DFT results

hexagonal yttrium cobalt phosphide (Y₂Co₁₂P₇) (No. 174), Se_P (site 1 of 3), 1 of 14 replaced by r2SCAN meta-GGA -> mean dopant-site bond length (CN = 3) 2.191 Å
hafnium niobium tin sulfide (HfNbSn₂S₈), Hf_Sn× (site 1 of 2) in a sheet, 36-atom host supercell by HSE06 hybrid DFT (remark: doubtful) -> electron work function 5.70 eV
tetragonal Mg-Y-Ga compound Mg₃Y₄Ga (No. 123), Ag_Mg (next to 6 Mg and 8 Y), 1 of 12 replaced by r²SCAN+D3(BJ) -> ΔE_sub -0.19 eV
orthorhombic ordered W₀.₅Mo₀.₅C (No. 44), S_C (next to 4 Mo and 2 W), 1 of 16 replaced by r2SCAN meta-GGA -> ΔE_sub 0.39 eV